DFT results

Calculations on a neutral Sc vacancy (next to 1 Ni, 6 Sc and 7 Zn) in Sc₆NiZn₅ [Cmmm] (supercell of 36 atoms) with DFT (PBEsol) yield a density of states within about 0.4 eV of the Fermi energy of 0.802 states/eV per atom. Calculations on Cu substituting for Pt (next to 4 Ge, 3 Pd and 3 Pt) in PdPt2NiGe2 [P3m1] (1 in 12) with DFT (r2SCAN) yield a density of states within about 0.4 eV of the Fermi energy of 0.334 states/eV per atom. With DFT (r2SCAN), we obtain for Al at the Ni position in L10 NiPt [P4/mmm] (1-in-16 replacement) a density of states within about 0.4 eV of the Fermi energy of 0.989 states/eV per atom, a spin polarisation of the electronic states near the Fermi level of -59.82 %, a net magnetic moment of the simulation cell (spin only) of 19 Bohr magnetons and a highest spin moment of any atom of 1.003 Bohr magnetons. Calculations on Cd at the Al position (6-fold site) in CaY₂Cu₂Al₇ [R3̄m] (1-in-28 replacement) with DFT (PBEsol) yield a density of states within about 0.4 eV of the Fermi energy of 0.414 states/eV per atom. With HSEsol, we obtain for rock-salt TaC a density of states within about 0.4 eV of the Fermi energy of 0.246 states/eV per atom. With DFT (r2SCAN), we obtain for In substituting for Ag (6-fold site) in Zr3Ag3S8 [R-3m] (1 in 6) a density of states within about 0.4 eV of the Fermi energy of 0.042 states/eV per atom. With AM05, we obtain for Sn at the Pt position in Cu3Au-type PtCu₃ (1-in-8 replacement) a density of states within about 0.4 eV of the Fermi energy of 0.303 states/eV per atom. With DFT (PBEsol), we obtain for Hf₅Ti₃C₈ [P1] a density of states within about 0.4 eV of the Fermi energy of 0.162 states/eV per atom. With DFT (r2SCAN), we obtain for Ti₆ZnAl [Pm3̄] a density of states within about 0.4 eV of the Fermi energy of 1.146 states/eV per atom. Calculations on a neutral Ge interstitial in NbGeAs [P4/nmm] (24-atom cell) with HSE12s yield a density of states within about 0.4 eV of the Fermi energy of 0.301 states/eV per atom. With DFT (LDA), we obtain for Mg₅Zn₄Al₄ [I4/m] a density of states within about 0.4 eV of the Fermi energy of 0.366 states/eV per atom. Calculations on Si at the Ga position (site 3 of 3) in Y₄ZnGa₃ [Pmm2] (1-in-12 replacement) with hybrid DFT (HSE06) yield a density of states within about 0.4 eV of the Fermi energy of 0.628 states/eV per atom. With OFR2, we obtain for L12 TiAl3 [Pm-3m] a density of states within about 0.4 eV of the Fermi energy of 0.548 states/eV per atom. Calculations on a neutral native P interstitial in YRh₃P [I4mm] (supercell of 25 atoms) with GAM yield a density of states within about 0.4 eV of the Fermi energy of 0.526 states/eV per atom. Calculations on MoN [P6₃/mmc] with DFT (PBEsol) yield a density of states within about 0.4 eV of the Fermi energy of 0.412 states/eV per atom. Calculations on SrMgZnCuSi2 [C2/m] with DFT (PBEsol) yield a density of states within about 0.4 eV of the Fermi energy of 0.352 states/eV per atom and a mixing energy relative to SrMgZn₂Si₂ and SrMgCu₂Si₂ in the P3̄m1 structure of 0.186 meV/atom. Calculations on Nb₃GaC [Cmcm] with DFT (PBEsol) yield a density of states within about 0.4 eV of the Fermi energy of 0.449 states/eV per atom. With WC, we obtain for Pb at the In position in Ni₂Au₂In [C2/c] (1-in-6 replacement) a density of states within about 0.4 eV of the Fermi energy of 0.680 states/eV per atom. With DFT (r2SCAN), we obtain for Au3InBiSb [Amm2] a density of states within about 0.4 eV of the Fermi energy of 0.349 states/eV per atom and a mixing energy relative to Au₃InBi₂ and Au₃InSb₂ in the Cmcm structure of 0.945 meV/atom. With DFT (PBEsol), we obtain for TaNb₅C₆ [P3̄m1] a density of states within about 0.4 eV of the Fermi energy of 0.346 states/eV per atom. Calculations on Zr2Ru3PdSi3 [Amm2] with DFT (LDA) yield a density of states within about 0.4 eV of the Fermi energy of 0.598 states/eV per atom. With DFT (r2SCAN), we obtain for WMo₂VTe₈ [Pmm2] a density of states within about 0.4 eV of the Fermi energy of 0.322 states/eV per atom, a spin polarisation of the electronic states near the Fermi level of -16.70 % and a highest spin moment of any atom of 1.246 Bohr magnetons. With TM, we obtain for RuAgCuO₄ [Imma] a density of states within about 0.4 eV of the Fermi energy of 0.369 states/eV per atom, a spin polarisation of the electronic states near the Fermi level of -22.74 % and a highest spin moment of any atom of 1.655 Bohr magnetons. Calculations on Ag at the Zr position in ZrNi₂Si₂ [I4/mmm] (1-in-5 replacement) with AM05 yield a density of states within about 0.4 eV of the Fermi energy of 0.563 states/eV per atom. Calculations on CeCrS₃ [Pnma] with rVV10 yield a density of states within about 0.4 eV of the Fermi energy of 1.163 states/eV per atom, a spin polarisation of the electronic states near the Fermi level of 60.72 % and a highest spin moment of any atom of 2.474 Bohr magnetons. Calculations on a neutral native Zr interstitial in MgZr₃C₂ [P6₃/mmc] (supercell of 36 atoms) with DFT (LDA) yield a density of states within about 0.4 eV of the Fermi energy of 0.493 states/eV per atom. Calculations on Pt at the Ni position (next to 1 Ge, 3 Ni, 6 Ru and 4 Si) in Ru₂Ni₅Ge₂Si₂ [P3m1] (1-in-15 replacement) with HISS yield a density of states within about 0.4 eV of the Fermi energy of 0.268 states/eV per atom. With rMS-RPBEl, we obtain for Zr₃PdNiCuAl₃ [P6̄] a density of states within about 0.4 eV of the Fermi energy of 0.622 states/eV per atom. With SOGGA, we obtain for Au at the Mo position in MoP [P3m1] (1-in-18 replacement) a density of states within about 0.4 eV of the Fermi energy of 0.395 states/eV per atom. With hybrid DFT (HSE06), we obtain for a neutral Mo vacancy in MoSn₂ [I4/mcm] (supercell of 24 atoms) a density of states within about 0.4 eV of the Fermi energy of 0.443 states/eV per atom. With DFT (PBEsol), we obtain for neutral Zr on the Sc site in ScZrSi [P4/nmm] (supercell of 24 atoms) a density of states within about 0.4 eV of the Fermi energy of 0.824 states/eV per atom. With hybrid DFT (HSE06), we obtain for Nb substituting for W (site 3 of 4) in W2TiMoSi4 [Pmm2] (1 in 8) a density of states within about 0.4 eV of the Fermi energy of 0.329 states/eV per atom.